Formula & Space group & Case & Functional & Quadrupole coupling eQVzz/h of ⁶⁹Ga [MHz] & Net spin on the atom (in its Voronoi cell) [electrons] \\
\hline
wurtzite GaN & P63mc & Sc on Ga's site next to a vacancy of Ga, charge -2, spin 1/2, about C1 symmetry, nucleus: Ga with 4 N at 1.92 to 1.96 Å, 1.92 Å from the atom with the most spin, the lower in isotropic coupling's size of 2 such & r2SCAN on HSE06 geometries & 14.1 & -0.007 \\